Task: estimate the r2SCAN+rVV10 result for NaNiPtSi3 (P-3m1).
Answer: total magnetic moment per atom 0.00 Bohr magnetons per atom

Task: estimate the r2SCAN+D3 result for Co3CuGa4 (Im-3m).
Answer: total magnetic moment per atom 0.28 Bohr magnetons per atom

Q: What does r²SCAN give for MgTa6O16 (Pm)?
A: The total magnetic moment per atom is 0.00 Bohr magnetons per atom.

Q: What does r²SCAN give for Nb4VBi2 (I4/mmm)?
A: The total magnetic moment per atom is 0.00 Bohr magnetons per atom.

Task: estimate the r²SCAN result for Y16ZnSi11 (P-4).
Answer: total magnetic moment per atom 0.00 Bohr magnetons per atom

Task: estimate the r²SCAN result for Nd2Co2Al (P4/mbm) (remark: 4f moments left out).
Answer: total magnetic moment per atom 0.00 Bohr magnetons per atom

Task: estimate the GGA-PBEsol result for SrZn15S16 (Pm).
Answer: total magnetic moment per atom 0.00 Bohr magnetons per atom

Task: estimate the r²SCAN result for Y7CdGa16 (Amm2).
Answer: total magnetic moment per atom 0.00 Bohr magnetons per atom

Task: estimate the GGA-PBEsol result for RhZnAl (I4mm).
Answer: total magnetic moment per atom 0.00 Bohr magnetons per atom

Task: estimate the r²SCAN result for Y4Ag3F18 (I-43m) (remark: the magnetic order is undecided).
Answer: total magnetic moment per atom 0.04 Bohr magnetons per atom

Q: What does HSE give for MnGa3O6 (P-1)?
A: The total magnetic moment per atom is 0.00 Bohr magnetons per atom.

Q: What does r²SCAN give for Mg2CdS3 (P-3m1)?
A: The total magnetic moment per atom is 0.00 Bohr magnetons per atom.